Calculated properties

Within RPBE on r2SCAN geometries, W in solid solution in hexagonal niobium(III) nitride in P-6m2, No. 187 (Δμ_i ≤ 0 and vacancy E_f ≥ 0 as the only bounds on the rich limits, no limits from other compounds) (remark: the same calculation in r2SCAN missed its lab check) is found to have an activation energy for Nb-vacancy-mediated diffusion at equilibrium under Nb-rich conditions, referenced to the most stable site of 6.08 eV and a Q (V_Nb mechanism, equilibrium, N-rich, from the most stable site) of 4.17 eV.